First-principles data

scheelite-type thallium pertechnetate
functional: DFT-PBEsol
volume per atom: 17.5 Å^3/atom